{"compound": "anatase cell of 12 TiO2 units in which boron replaces 2 of the titanium atoms and 1 oxygen atom is missing", "system": "most stable configuration found, fully relaxed cell, P1 symmetry", "method": "r2SCAN+rVV10", "remark": "not checked against measurements", "mean bond length of B [Å]": 1.374, "shortest bond of B [Å]": 1.335, "effective coordination number of B": 2.9, "largest displacement of B from its ideal site [Å]": 1.17, "mean bond length of Ti [Å]": 1.919, "shortest bond of Ti [Å]": 1.738}
{"compound": "180° ferroelectric domain wall lying in the (10-10) plane of wurtzite BN", "system": "IDB* (zigzag) inversion domain wall, biaxial strain -4% normal to the polar axis", "method": "r2SCAN+rVV10", "mean bond length of B (inside a domain) [Å]": 1.525, "mean bond length of B (at the wall) [Å]": 1.518, "mean bond length of B (at the moving wall's transition state) [Å]": 1.507}